| formula | system | functional | remark | result |
|---|---|---|---|---|
| trivalent Si center back-bonded to two Si atoms and one O atom near the Si(001)/HfO<sub>2</sub> interface | 0.5 Å into the silicon from its upper (001) interface with HfO<sub>2</sub> (interface 1) | r²SCAN | one site in one model; the same calculation in HSE06 failed its lab check | transition level above valence band of Si (+1/0) 0.00 eV |
| a Si vacancy near the interface of SiO2 on Si(001) (model 3) | 3.4 Å into the Si from interface 1 | r²SCAN | one site in one model; a nearby site is lower; a lower state of another sort isn't counted; includes a wider rearrangement of the stack; the same calculation in HSE06 missed its lab check | transition level above valence band of Si (0/-1) 0.60 eV |
| a Si dangling bond (backed by three Si) near the interface of HfO2/SiO2 on Si(001) (model 2) | 0.6 Å into the Si from interface 4, the lower (001) face of Si against SiO2 | HISS | one site in one model; one charge is only metastable; the same calculation in HSE06 failed its lab check | transition level above valence band of Si (+1/0) -0.02 eV |
| Si dangling bond with two Si and one O back bonds near the interface of Si(001) with a Hf<sub>0.5</sub>Zr<sub>0.5</sub>O<sub>2</sub>/SiO<sub>2</sub> stack | depth 0.5 Å in the Si, lower (001) face against SiO<sub>2</sub>, interface 4 | TASK | one site in one model; the same calculation in HSE06 failed its lab check | transition level above valence band of Si (0/-1) 0.82 eV |
| nitrogen vacancy near the Si<sub>2</sub>N<sub>2</sub>O/Si(001) interface | 4.6 Å deep in the a-Si<sub>2</sub>N<sub>2</sub>O layer measured from interface 2, bonded to 3 Si | TASK | one site in one model; a metastable level in HSE06; the same calculation in HSE06 missed its lab check | transition level above valence band of Si (0/-1) 0.79 eV |
| nitrogen vacancy near the Si<sub>4</sub>O<sub>5</sub>N<sub>2</sub>/Si(001) interface | 3.4 Å deep in the a-Si<sub>4</sub>O<sub>5</sub>N<sub>2</sub> layer measured from interface 1, bonded to 3 Si | TASK | one site in one model; the defect moves or rebonds away from this site; includes a wider rearrangement of the stack; the same calculation in HSE06 missed its lab check | transition level above valence band of Si (+1/0) 0.54 eV |
| interstitial H in the Si<sub>3</sub>N<sub>4</sub>/Si(001) interface region | d = 1.5 Å from interface 1 into a-Si<sub>3</sub>N<sub>4</sub>, bonding: 1 N (q = +1), 1 Si (q = -1) | r²SCAN | one site in one model; the same calculation in HSE06 missed its lab check | transition level above valence band of Si (+1/-1) 0.58 eV |